## MoSeTe<sub>3</sub>V [P3m1]
optB86b-vdW results
density of states within about 0.4 eV of the Fermi level: 0.467 states/eV per atom
spin polarisation near the Fermi level: -13.90 %
largest spin moment on one atom: 0.922 μB

## CoIr<sub>2</sub>NiSi<sub>2</sub> [P3m1]
rev-vdW-DF2 results
density of states within about 0.4 eV of the Fermi level: 0.563 states/eV per atom

## CNbZr [P-3m1]
r2SCAN-L results
density of states within about 0.4 eV of the Fermi level: 0.708 states/eV per atom

## FeHg<sub>5</sub>Zr<sub>6</sub> [Immm]
LDA results
density of states within about 0.4 eV of the Fermi level: 0.808 states/eV per atom

## Ag<sub>2</sub>Ba [Imma], in the BaZn<sub>2</sub> lattice
r2SCAN+rVV10 results
density of states within about 0.4 eV of the Fermi level: 0.442 states/eV per atom

## Lu4Co2Sn5 [C2/m]
HSE12s results
density of states within about 0.4 eV of the Fermi level: 0.390 states/eV per atom

## Hf2RuAl3 [P63/mmc], +2.4% uniaxial strain along [11-20]
r²SCAN results
density of states within about 0.4 eV of the Fermi level: 0.682 states/eV per atom
energy relative to the unstrained cell: 5.955 meV/atom
uniaxial stress, positive in tension: 4.811 GPa

## MgTi2O4 [Fd-3m], -2.4% biaxial strain in the (111) plane
SOGGA results
density of states within about 0.4 eV of the Fermi level: 0.557 states/eV per atom
energy relative to the unstrained cell: 10.77 meV/atom
mean in-plane stress, positive in tension: -6.578 GPa